compound & space group & case & functional & spin density integrated over the atom's Voronoi cell [electrons] & atomic d spin population ρ$_d$ (PAW sphere) [electrons] \\
\hline
monoclinic HfO$_2$ & P2$_1$/c, #14 & La-on-Hf substitution paired with a W-on-Hf substitution, charge -1, spin 1, about C1 symmetry, nucleus: Hf with 7 O at 1.98 to 2.35 Å, 3.46 Å from the atom with the most spin & HSE & 0.012 & 0.012 \\